Computed values

HfAg3S4 in P-43m, V substituting for Hf, 1 in 4
functional: AM05
remark: doubtful: it includes the strain energy of another functional's geometry
substitutional energy: 0.8 eV